DFT results

[r²SCAN] AlN (Pbam): B_0 = 208 GPa; vs experimental value: AlN (P63mc): bulk modulus = 205 GPa
[r²SCAN] Ba₅Nb₂O₉ (barium niobium oxide) (I4/mmm): B_0 = 116 GPa
[r²SCAN] Sn₂S (tin sulfide) (Imma): B_0 = 24 GPa
[r²SCAN] TbGaF₄ (terbium gallium fluoride) (Cm): B_0 = 45 GPa